## O vacancy close to the interface of a HfO2/SiO2 gate stack on Si0.75Ge0.25(001) biaxially strained to match Si, 0.1 Å into the amorphous SiO2 from interface 1, the upper (001) face of Si0.75Ge0.25 against SiO2, at a site bonded to 2 Si
r2SCAN meta-GGA results
remark: one site in one model; shallow levels aren't counted
charge state with the lowest formation energy at every Fermi level in the Si0.75Ge0.25 gap: 0.00 e

## W2N [I41/amd, no. 141], random distribution of tungsten vacancies, 12.0 per 100 lattice sites, or 18% of the W sites
DFT (PBEsol) results
Fermi-level DOS per atom: 0.43 states/(eV atom)